formula & space group & method & result \\
\hline
rhombohedral Ba$_3$LaAl$_8$ & R3m, #160 & r2SCAN & n(Ba 5p) per atom summed over filled states 5.9; mean energy of the filled barium 5p states measured from the Fermi level -13.55 eV; n(La 5d) per atom summed over filled states 2.4; mean energy of the filled lanthanum 5d states measured from the Fermi level -1.98 eV; n(La 4f) per atom summed over filled states 0.2; mean energy of the filled lanthanum 4f states measured from the Fermi level -1.20 eV \\
triclinic C$_{12}$H$_8$MnN$_6$O$_5$ & P-1, #2 & r2SCAN+rVV10 & n(Mn 3d) per atom summed over filled states 5.2; centre of gravity of the occupied Mn 3d states with respect to the top of the valence band -1.58 eV; n(C 2p) per atom summed over filled states 2.3; centre of gravity of the occupied C 2p states with respect to the top of the valence band -6.29 eV; n(O 2p) per atom summed over filled states 4.8; centre of gravity of the occupied O 2p states with respect to the top of the valence band -4.54 eV \\